Simulation summary

| compound | case | functional | remark | molecular adsorption energy (negative if bound) [eV] |
|---|---|---|---|---|
| amorphous HfO2 with 6.7 OH per nm² | WCl5 adsorbed, 1.19 nm² cell | ωB97M-V//r2SCAN+rVV10 | not checked against measurements; includes a rearrangement of the surface; one patch of a glass that a learned potential made | -3.22 |
| bare Ru(0001) surface | HfCl4 adsorbed on a full inhibitor layer of trimethoxy(propyl)silane (bound by Si(nPr)(OMe)3 → SiC6H15O3* + ½ H2; 1.9 per nm²), less one molecule per cell,, 1.57 nm² surface unit cell | rev-vdW-DF2//r2SCAN+rVV10 | not checked against measurements | -2.76 |
| bare Mo(110) surface | MoCl5 adsorbed on a full inhibitor layer of butylphosphonic acid (bound by BuPO3H2 → PC4H10O3* + ½ H2; 5.9 per nm²), 1.54 nm² surface unit cell | optB88-vdW//r2SCAN+rVV10 | not checked against measurements; the adsorbed precursor is ionized, so this holds only at about one per cell | -1.53 |
| methylated amorphous SiO₂ as a model for SiOCH, with 2.8 Si–CH₃ nm⁻² and 1.4 OH nm⁻² | bis(ethylcyclopentadienyl)ruthenium adsorbed on a full inhibitor layer of HCOOH (bound by HCOOH + OH* → CHO2* + H2O; 1.4 per nm²), 1.45 nm² surface unit cell | optB88-vdW//r2SCAN+rVV10 | not checked against measurements; one patch of a glass that a learned potential made; the slab may have a lower form | -0.91 |